{"formula": "orthorhombic Co4Ir3Ni", "sg": "C222, No. 21", "xc": "HSE", "remark": "doubtful: the cell isn't fully relaxed", "N(E) within ~0.2 eV of EF [states/eV per atom]": 0.370, "spin polarization near EF [%]": -28.94, "maximum atom-resolved spin moment [Bohr magnetons]": 2.300}
{"formula": "trigonal NbVZrN3", "sg": "P3m1, No. 156", "case": "on the lattice of ZrTiNbN3", "xc": "revTPSS", "N(E) within ~0.2 eV of EF [states/eV per atom]": 0.626}